compound; functional; remark; result
FeSe2 (101) [Pnnm] on a ZnGa2O4 (100) [Fd-3m] substrate; r²SCAN+rVV10; -; "shortest interatomic distance across the interface 1.94 angstrom; interface dipole (ID) -0.48 eV"
Si0.34375Ge0.65625/Ge on Ge(001); HSE06+SOC; -; "conduction band offset E_c(second layer) − E_c(first layer) 0.179 eV; valence band offset E_v(first layer) − E_v(second layer) -0.201 eV; calculated band gap E_g of the first layer 0.737 eV; calculated band gap E_g of the second layer 0.716 eV"
film of InGaSb2 (100) [P-4m2] [zincblende (110)] on CdSe (110) [F-43m]; r²SCAN+rVV10 with dielectric-dependent hybrid r²SCAN band edges; not checked against measurements; "valence band offset E_v(film) − E_v(substrate) 1.73 eV; conduction band offset E_c(film) − E_c(substrate) 0.03 eV"
Ru (0001)–fluorite-type SrF2 (110) interface; r²SCAN+rVV10; -; interfacial spacing d 2.28 angstrom
amorphous SiO2/largely crystalline HfO2 with an oxide layer of 75% Ga and 25% Y; r²SCAN with HSE06's opening; a learned potential made the glass; calculated slab bandgap 4.943 eV
bilayer ZrGeTe4; r²SCAN+rVV10; this method failed a lab check: work of separation; W_sep 0.356 J/m²
IrP3 (110) [Im-3] on a MgMoO4 (110) [C2/m] substrate; r²SCAN+rVV10; -; "ideal work of separation 0.65 J/m²; shortest interatomic distance across the interface 2.15 angstrom; interface dipole (ID) 0.55 eV"
film of Ac2O3 (0001) [P-3m1] on HfO2 (111) [Fm-3m]; r²SCAN+rVV10 with HSE06 band edges; -; "valence band offset E_v(film) − E_v(substrate) 1.52 eV; conduction band offset E_c(film) − E_c(substrate) 0.97 eV"
film of K3Sb (10-10) [P63/mmc] on GaSb (110) [F-43m]; r²SCAN+rVV10 with HSE06 band edges; -; "valence band offset E_v(film) − E_v(substrate) 0.01 eV; conduction band offset E_c(film) − E_c(substrate) 0.27 eV"
interface of GaN with In0.1875Al0.3125Ga0.5N grown on GaN(0001); HSE06+SOC; this method failed a lab check: barrier for holes; valence band offset E_v(first layer) − E_v(second layer) -0.015 eV
Er2O2Se (01-11) [P-3m1] on a LaCuOSe (101) [P4/nmm] substrate; r²SCAN+rVV10; -; "ideal work of separation 0.72 J/m²; shortest interatomic distance across the interface 2.37 angstrom; interface dipole (ID) 0.02 eV"
NdCd (100) [Pm-3m] on a ZnRh2O4 (100) [Fd-3m] substrate; r²SCAN+rVV10; -; "shortest interatomic distance across the interface 2.23 angstrom; interface dipole (ID) -1.90 eV"
film of TiSi on CdSe (10-10); r²SCAN with HSE06 band edges; "this method failed a lab check: a barrier's change between two contacts on one III–V crystal; this method failed a lab check: a barrier's change between two nitrides or other such compounds on Si or Ge"; "electron barrier height -0.13 eV; hole barrier height 1.55 eV"
bilayer FeBr3; r²SCAN+rVV10; -; "W_sep 0.202 J/m²; interlayer shear stiffness 10.0 GPa/nm; vertical gap between the layers' outermost atomic centres 3.236 angstrom"
Si channel with an a-Sc0.9Sr0.1O1.45 dielectric; r²SCAN with hybrid band edges; "a learned potential made the glass; this method failed its lab check"; "conduction-edge offset (barrier for electrons) 1.682 eV; valence-edge offset (barrier for holes) 3.112 eV"
Cu2CdGeTe4 (001) [I-42m] on a LaCuO2 (01-12) [R-3m] substrate; r²SCAN+rVV10; -; "ideal work of separation 0.67 J/m²; shortest interatomic distance across the interface 1.97 angstrom; interface dipole (ID) 1.13 eV"
film of Ta on Cd2SeTe (001); DFT (r2SCAN); -; interfacial energy 0.33 J/m²
V3Ge (100) [Pm-3n]/TiS3 (001) [P21/m] interface; r²SCAN+rVV10 with HSE06 band edges; this method failed a lab check: a barrier's change between two metals on one substrate; "electron barrier height 0.06 eV; hole barrier height 1.02 eV"
Mg2Y on Ge(110); r²SCAN with HSE06 band edges; this method failed its lab check; "electron barrier height 0.50 eV; hole barrier height 0.15 eV"
ZnGeAs2 (101) [I-42d] on a ZnSnAs2 (101) [I-42d] substrate, lattice match 2; r²SCAN+rVV10; -; "work of separation W_sep 1.60 J/m²; shortest interatomic distance across the interface 2.45 angstrom; interfacial dipole step Δ_dip 0.06 eV"
K (110)–fluorite-type CaF2 (111) interface; r²SCAN+rVV10; -; interfacial spacing d 2.74 angstrom
CoSi2 (110)/1L antimonene; r²SCAN+rVV10 with HSE06 band edges; "the sheet didn't stay whole; this method failed a lab check: a barrier's change between two contacts, against spectra"; "electron barrier height 0.91 eV; hole barrier height 0.56 eV"
TaRu on O-terminated diamond(001); r²SCAN with HSE06 band edges; this method failed its lab check; "electron barrier height 3.18 eV; hole barrier height 2.11 eV"
film of Zr3Au on Ge (111); DFT (r2SCAN); -; interfacial energy -1.09 J/m²